When BaTiO3 (perovskite) is measured, the band gap is 3.2 eV (approximate, undoped). When rhombohedral BaTiO3 in R3m (at 5 GPa) is calculated with GW (G0W0@LDA), the calculated band gap is 3.94 eV.